| Compound | Space group | Case | Method | Remark | Result |
|---|---|---|---|---|---|
| gas-phase ion-pair formation e⁻ + Ru(Me-amd)(CO) → Ru(Me-amd)⁻ + CO⁺ + e⁻ | - | Me-amd: N,N'-dimethylacetamidinato | r2SCAN-D4//ωB97X-D3(BJ) | not checked against measurements | thermochemical threshold energy at 0 K 16.20 eV |
| H-covered Si(001)-2×1, with one Ge atom just under the site | - | reaction Si2H6(g) + H* → SiH3* + SiH4(g) (exchange with a surface group; the molecule's Si atom gives one of its own H atoms to the leaving group, and takes the surface's) at a surface Si atom, 2.36 nm² cell | transition-state theory on rev-vdW-DF2//r2SCAN+rVV10 | not checked against measurements | log10 of the rate constant of crossing the barrier in s⁻¹ (from the adsorbed state, 800 °C) 4.5 |
| indium–barium neutral-atom pair in isolation | - | lowest electronic state found, relative to the separate atoms | scalar-relativistic PBE0 | not checked against measurements | interaction energy (0.8 Å apart) 755.4 eV; interaction energy (0.9 Å apart) 478.0 eV; interaction energy (1 Å apart) 304.5 eV; interaction energy (1.1 Å apart) 198.1 eV; interaction energy (1.2 Å apart) 132.6 eV; interaction energy (1.3 Å apart) 90.95 eV |
| V_O near the a-Al₂O₃/a-InGaZnO₄ interface | - | 0.2 Å into the amorphous InGaZnO4 from interface 1, total charge +1, reaction: H in the O vacancy → the vacancy + H on a nearby anion | HSE06 + transition-state theory with a kT/h prefactor | one path at one site in one model; not checked against measurements | log10 of the zero-point-corrected forward rate per second (at 125 °C) -7.7; log10 of the zero-point-corrected forward rate per second (at 400 °C) 0.9 |
| H in place of one Ni atom 4.0 Å below the Ni/Si-terminated NiSi(111) surface | - | axes b < a < c, H sits at the side of the vacancy, whose formation is included | RPBE on rescaled rev-vdW-DF2 geometries | the same calculation in rev-vdW-DF2 missed its lab check on pure metals | substitution energy (H taken from gaseous ½ H2, Ni returned to ferromagnetic solid Ni) 2.50 eV |
| nitrided GeO₂ film on the Ge(001) substrate | - | Ge atom (bonded to 1 N at 1.85 Å and 3 Ge at 2.41 to 2.48 Å; 1.2 Å into the Ge from the interface) in a stack | HSE06 ΔSCF | atoms' shifts narrowly missed their lab check; one small model of the interface | core-level Ge 2p binding-energy shift (relative to the mean line inside the Ge) 0.09 eV |
| clean C54-TiSi₂(001) slab | - | Cl atom (bonded to Ti of the surface) of reacted ClF3 (split into Cl (on Ti) and 3 × F (on Ti)), coverage 0.64 per nm² | r2SCAN+rVV10 | the thin slab distorts; the surface is metastable, as it has a lower form; other products may be lower | bond length Cl-Ti (to the surface) 2.25 Å; height above the adsorbate-free surface's top heavy atom 2.3 Å |
| gaseous MoCp2(OMe)2⁻ | - | quartet, rearranged, anion of: bis(cyclopentadienyl)dimethoxomolybdenum | ωB97X-D3(BJ) | a ground state's spin is unsure | Hirshfeld charge on the Mo atom 0.62 e; Hirshfeld spin population on the Mo atom 2.29 |
| H-covered Ge(001)-2×1, with its top layer of Si | - | band of the wag of SiH2 bonded to two Ge (2 modes per cell) at the reacting site before the step H* + H* → H2(g) (with both atoms from the first of two neighbouring top atoms that aren't dimerised (SiH-H and SiH-H); each site atom also has an outer H), 2.6 nm² cell | r2SCAN+rVV10 | not checked against measurements; this method's intensities are noisy on Si and Ge, and weak ones by twofold or more | infrared intensity (per cell, field normal to the surface) 0.0 km/mol |
| gaseous AgS⁻ | - | singlet, anion of: silver monosulfide | ωB97X-D3(BJ) | - | Ag-S distance 2.244 Å |
| Mo (molybdenum) | - | He interstitial migration, path: the lowest for long-range travel | PBEsol | - | migration barrier 0.07 eV |
| freestanding anatase (I41/amd) TiO₂ (101) slab with 4 cation layers | - | 2×1 cell, with 2 × (O replaced by 2 F) on each face per 39 Å² cell | r2SCAN+rVV10 | not checked against measurements | effective coordination number in cation layer 1 (counted from the surface, mean of both faces) 5.7; effective coordination number in cation layer 2 (counted from the surface, mean of both faces) 5.9 |
| 4H-silicon carbide | - | In dopant on a Si site (InSi), 4H polytype, charge 0, spin 1/2, on the hexagonal site of Si, about C1 symmetry, nucleus: Si with 4 C at 1.85 to 1.89 Å, 1.85 Å from the atom with the most spin | DD-PBE0 on HSE06 geometries | - | net spin on the atom (in its Voronoi cell) 0.002 electrons |
| the gas-phase dissociation MgS → Mg + S | - | - | ωB97M-V//ωB97X-D3(BJ) | not checked against measurements | bond dissociation energy at 0 K 1.96 eV |
| atomic H adsorbed on AlN(10-10), with one F on each top Al and one H on each top N | - | coverage 1.08 per nm² | r2SCAN+rVV10 | - | net Bader charge on the adsorbate 0.02 e; vacuum level shift on adsorption -0.05 eV; magnitude of the adsorbate's Hirshfeld spin moment 0.86 μB |
| amorphous InGaZnO₄ with a low mass density of 5.53 g cm⁻³ | - | In atom (with a share of the trapped electrons; neighbours O at 2.09, 2.15, 2.22 and 2.28 Å; nearest metal In at 2.68 Å; 4.54 Å from the defect) at an O vacancy holding one H (charge -1; as H on metal; the missing O was bonded to 1 In, 1 Ga and 1 Zn; nearest metals Ga at 1.8 Å, Zn at 1.9 Å, In at 2.6 Å, Ga at 2.8 Å and Ga at 3.4 Å) | r2SCAN ΔSCF | not checked against measurements; a learned potential made the glass; metals trap two of the electrons, and in HSE06 such forms are almost never as stable as charge +1; without the cell's charged background, about 0.2 eV higher per unit of positive charge | core-level In 3d binding-energy shift (relative to its element's mean in the defect-free film) -0.21 eV |
| gas-phase ion-pair formation e⁻ + n-C4F9 → n-C3F7⁺ + CF2⁻ + e⁻ | - | parent molecule: nonafluorobutyl radical | r2SCAN-D4//ωB97X-D3(BJ) | not checked against measurements | thermochemical threshold energy at 0 K 11.11 eV |
| gas-phase dissociative electron attachment e⁻ + SnMe(OMe)3 → Sn(OMe)3⁻ + CH3 | - | - | PBE0-D3(BJ)//ωB97X-D3(BJ) | not checked against measurements | thermochemical threshold energy at 0 K -0.22 eV |
| Si (silicon) | - | complex formed by a substitutional In dopant and a substitutional Au dopant (InSi–AuSi), net spin 1 μB at charge -1 and 0 μB at charge -2 | HSE06 + one-dimensional multiphonon theory | such values missed their lab check badly, and real capture can be far faster | direct multiphonon capture cross-section at 300 K (electron capture at charge -1) 1.7e-17 cm²; direct multiphonon capture cross-section at 150 K (electron capture at charge -1) 6.4e-18 cm²; direct multiphonon capture cross-section at 450 K (electron capture at charge -1) 2.4e-17 cm²; direct multiphonon capture coefficient at 300 K (electron capture at charge -1) 3.6e-10 cm³/s; activation energy of the capture cross-section near 300 K (electron capture at charge -1) 0.03 eV |
| YF₃(010) facet | - | reaction Y* + 3 F* + 2 SiCl4(g) → Y vacancy + YFCl2(g) + 2 SiFCl3(g) at a top Y atom (originally bonded to 8 F), 1.66 nm² cell | ωB97M-V//r2SCAN+rVV10 | r2SCAN+rVV10 missed its lab check on which materials etch | overall reaction energy per atom removed 5.65 eV |
| gas-phase dissociation IrCp(CO)(NMe3) → IrCp(CO) + NMe3 | - | - | PBE0-D3(BJ)//ωB97X-D3(BJ) | not checked against measurements; a ground state's spin is unsure | bond dissociation energy at 0 K 1.67 eV |
| OH-terminated amorphous Al₂O₃ (7.2 OH nm⁻²) | - | reaction O-H* + AlMe2(OiPr) → O-AlMe(OiPr)* + CH4 (AlMe2(OiPr) = isopropoxodimethylaluminium), 1.11 nm² cell, gas at 10 Pa | transition-state theory on HSE06-D3(BJ)//r2SCAN+rVV10 | r2SCAN+rVV10 missed its lab check on sticking probabilities; includes a surface proton's move; one patch of a glass that a learned potential made; the slab has a lower form; with estimated vibrations | log10 of the net rate per site in s⁻¹, ignoring competing reactions (150 °C) 4.1; log10 of the net rate per site in s⁻¹, ignoring competing reactions (250 °C) 4.3; log10 of the net rate per site in s⁻¹, ignoring competing reactions (350 °C) 4.3; log10 of the net rate per site in s⁻¹, ignoring competing reactions (450 °C) 4.3 |
| the reaction CCHCHCHC* → CHCHCHC* + C* on Ru/Si-terminated CsCl-type RuSi(110) | - | - | harmonic transition-state theory on rev-vdW-DF2 | this method missed its lab check on barriers | log10 of the forward rate constant in s⁻¹ (200 °C) -4.5; log10 of the forward rate constant in s⁻¹ (300 °C) -1.4; log10 of the forward rate constant in s⁻¹ (400 °C) 0.7; log10 of the backward rate constant in s⁻¹ (300 °C, per site at unit coverages) 5.0 |
| dried non-crystalline SiO₂ with strained, surface-exposed Si and free OH at an areal density of 1.4 nm⁻² | - | C atom (in C4H10O3P; bonded to 2 H, C and P) of reacted BuPO3H2 (split into C4H10O3P (on Si) and H (on O)), coverage 0.69 per nm² | PBEsol ΔSCF on r2SCAN+rVV10 geometries | its lab check passed, but had no case like this; one small patch, and a learned potential made the glass; the surface is metastable, as it has a lower form; other products may be lower | core-level C 1s binding energy (from the vacuum level of the adsorbate-free surface, calibrated to one measured line) 291.14 eV |
| Ir(111), with a quarter layer of O in fcc hollows (2×2) | - | Ga atom (in C2H5Ga; bonded to C, and to O and 2 Ir of the surface) of reacted GaEt3 (split into C2H5Ga (on Ir and O), C2H5 (on O) and C2H5 (on Ir)), coverage 0.98 per nm² | RPBE ΔSCF on r2SCAN+rVV10 geometries | not checked against measurements; other products may be lower | core-level Ga 2p3/2 binding-energy shift (relative to Ga bonded to 3 C in gaseous GaEt3, after adding the adsorbate-free surface's work function) -1.05 eV |
| monoclinic ordered Hf₀.₅Zr₀.₅O₂ | Pc | complex formed by a Si dopant on a Hf site and a N dopant on an O site (SiHf–NO), polar orthorhombic phase, Hf and Zr in alternate (001) planes, charge -1, on the O site with 2 Hf at 2.12 to 2.24 Å and 2 Zr at 2.15 to 2.26 Å | r2SCAN | - | Bader charge of O (mean over 2 atoms 2.0 Å from the defect's centre) -1.51 e; Bader charge of O (one atom 2.3 Å from the defect's centre) -1.50 e; Bader charge of O (one atom 2.5 Å from the defect's centre) -1.27 e; Bader charge of O (one atom 2.6 Å from the defect's centre) -1.28 e; Bader charge of Zr (one atom 2.9 Å from the defect's centre) 2.64 e; Bader charge of Zr (one atom 3.0 Å from the defect's centre) 2.62 e |
| Ni2Al3 | P-3m1 | (10-11) surface, outer planes as cut: Ni/Ni/Al/Al2 at depths of 0.0/0.1/1.4/1.5 Å, axes: 4.0 × 4.0 × 4.9 Å | optB88-vdW//rev-vdW-DF2 | not checked against measurements | surface energy (at mid-range chemical potentials) 2.84 J/m2 |
| sodium–cobalt neutral-atom pair in isolation | - | lowest electronic state found, relative to the separate atoms | scalar-relativistic ωB97M-V | not checked against measurements | interaction energy (0.15 Å apart) 10118.2 eV; interaction energy (0.2 Å apart) 5754.7 eV; interaction energy (0.25 Å apart) 3627.5 eV; interaction energy (0.3 Å apart) 2451.3 eV; interaction energy (0.35 Å apart) 1650.0 eV; interaction energy (0.4 Å apart) 1133.5 eV |
| beta-Ga2O3 | C2/m | Mo on Ga's site, in its lowest form at each charge | HSE06 | not checked against measurements | relaxation volume (charge +1, Fermi level at the valence band top) 4.7 Å³; relaxation volume (charge +1, Fermi level at the conduction band bottom) 12.1 Å³ |
| gaseous MoBr(CO)4 | - | name: bromotetracarbonylmolybdenum | binary-encounter-Bethe (BEB) theory on Hartree-Fock orbitals with an ωB97M-V threshold | not checked against measurements; Hartree-Fock's electronic state may differ from DFT's | total electron-impact ionization cross section at 70 eV 18.1 Å²; total electron-impact ionization cross section at 100 eV 18.1 Å²; total electron-impact ionization cross section at 200 eV 15.0 Å²; total electron-impact ionization cross section at 500 eV 9.17 Å²; total electron-impact ionization cross section at 1000 eV 5.66 Å² |
| beta-silicon nitride | P6₃/m | complex formed by a vacancy on the N sublattice and a Mg dopant on a Si site (VN–MgSi), in its lowest form at each charge | r2SCAN | the supercell may bias an open shell's anisotropy; not checked against measurements | slope of the formation energy with tensile biaxial strain in the (001) plane (charge -2, Fermi level at the valence band top) -169 meV/%; slope of the formation energy with tensile strain under uniaxial stress along [100] (charge -2, Fermi level at the valence band top, minimum over orientations) -130 meV/%; slope of the formation energy with tensile strain under uniaxial stress along [100] (charge -2, Fermi level at the valence band top, maximum over orientations) 9 meV/% |
| gas-phase dissociative ionization e⁻ + Ge(CH2SiMe3)Cl3 → GeCl3 + CH2SiMe3⁺ (rearranged) + 2 e⁻ | - | - | B2GP-PLYP-D3(BJ)//ωB97X-D3(BJ) | not checked against measurements | thermochemical threshold energy at 0 K 9.93 eV |